At the r2SCAN+rVV10 level, a (110)-oriented surface of MgO6Pb2Te (space group Fm-3m) shows an ionisation energy by the slab's functional of 6.56 eV and an electron affinity by the slab's functional of 3.20 eV.